formula	space group	case	method	remark	result
zeta′-Au5Sn	-	rhenium substituting for tin, 1 in 4	WC	-	electronic density of states near the Fermi level (within about 0.4 eV) 0.444 states/eV per atom
Ag2SiSeTe2	Cmc21	(010) surface, 3.7 Å film	DFT-r2SCAN	-	E_surf 0.20 J m⁻²
Au8Al(100) surface	C2/m	17.6 Å film	vdW-DF3-opt2	-	WF 5.17 eV
Fe4RhPt	F-43m	-	DFT-r2SCAN	-	length of lattice vector a 6.749 angstrom
Au2Sn	I4/mmm	(110) surface, 13.1 Å film	DFT-r2SCAN	-	WF 4.55 eV
Co3Si	Pmmn	-	DFT-PBEsol	-	magnetization M 0.70 μB per atom
AgCuIn2Se2Te2	C2	-	r2SCAN+D4	doubtful: it includes the strain energy of another functional's geometry	ΔEf -0.42 eV per atom
Sr5CaSeTe5	Cm	-	revPBE0	-	computed electronic band gap 3.22 eV
YRh5SnP2	P4/mmm	neutral N interstitial, 36-atom cell, from the pure elements	DFT-HSE06	doubtful: it includes the strain energy of another functional's geometry	formation energy 0.54 eV
SrRhBi(010) surface	P21/m	6.8 Å film	HSEsol	-	computed electronic band gap 0.00 eV
Sc2PbHfO6	R3	Cd substituting for Sc (site 2 of 2), 1 in 8	DFT-r2SCAN	-	total spin moment per cell 1 μB; maximum local spin moment 0.172 μB
YTaN2O	Pmc21	-	SevenNet-l3i5 (machine-learned potential)	-	incompressibility 156 GPa
Sc2ZrAl5	I4/mmm	-	DFT-HSE06	-	electronic density of states near the Fermi level (within about 0.4 eV) 0.385 states/eV per atom
RuCo5Al6(010) surface	Cmmm	18.1 Å film	SevenNet-0 (machine-learned potential)	-	E_surf 2.15 J m⁻²
Ag3PSe4	Pmn21	silicon substituting for phosphorus, 1 in 4	r2SCAN+D3(BJ)	-	substitution energy E_sub -0.85 eV
Ta2PdAl3	P63/mmc	neutral aluminum monovacancy, 36-atom cell	DFT-PBEsol	-	electronic density of states near the Fermi level (within about 0.4 eV) 0.537 states/eV per atom
La2Ir4CuAs3	P-4m2	-	DFT-PBEsol	-	electronic density of states near the Fermi level (within about 0.4 eV) 0.450 states/eV per atom
Pt4PdCu4	I4/mmm	(100) surface, 8.0 Å film	DFT-r2SCAN	-	⟨dNN⟩ 2.563 angstrom; geometric slab thickness excluding atomic radii 6.571 angstrom; separation of the closest pair of atoms 2.448 angstrom
Ru4FeIr4	I4/mmm	(101) surface, 6.8 Å film	DFT-PBEsol	-	magnetization M 0.28 μB per atom
Au5AgSi	P4/mmm	neutral silicon monovacancy, 28-atom cell, from the pure elements	PET-OMAD-S (machine-learned potential)	-	formation energy 0.96 eV
Rh3NiZn4	P4/mmm	gallium substituting for zinc (14-fold site), 25% Ga	DFT-r2SCAN	-	length of lattice vector a 2.976 angstrom; c lattice constant 11.69 angstrom; average distance from the dopant site to its 14 nearest neighbors 2.703 angstrom; change in average atomic volume 0.546 %
TiNbWAl	F-43m	neutral titanium-on-tungsten antisite defect, 32-atom cell, from the pure elements	DFT-HSE06	doubtful: it includes the strain energy of another functional's geometry	formation energy 0.72 eV
CsAlH2	Cmcm	(100) surface, 8.9 Å film	vdW-DF3-opt2	-	WF 2.79 eV
PdCu4In	F-43m	-	AM05	-	electronic density of states near the Fermi level (within about 0.4 eV) 0.360 states/eV per atom